r2SCAN run on Sr2SnSe4 (space group Ama2) finished: Eg (r2SCAN, no SOC) = 2.45 eV
r2SCAN run on tetragonal HfSrN2 (space group P4/nmm) finished: Eg (r2SCAN, no SOC) = 1.97 eV
r2SCAN run on monoclinic ZrCu2Ba2Se5 (space group C2/m) finished: Eg (r2SCAN, no SOC) = 0.14 eV
r2SCAN run on C6H6CdN8O4 (space group C2/c) finished: Eg (r2SCAN, no SOC) = 4.45 eV